We ran r²SCAN+rVV10 on the neutral V_{Mo} defect (site 2 of 4) in ordered MoS0.75SeTe0.25 [P3m1] (48 atoms per supercell) (remark: doubtful: the moment doesn't fit the electron count, so bands are partly filled on this k-mesh) and found that its total magnetization of the cell is 1.331 μ_B and its maximum site-projected spin moment is 0.218 μ_B.